When orthorhombic CsNO3 (cesium nitrate) in Pmmn (+1% equibiaxial strain in (100)) is calculated with r2SCAN0, the calculated smallest direct gap is 6.339 eV.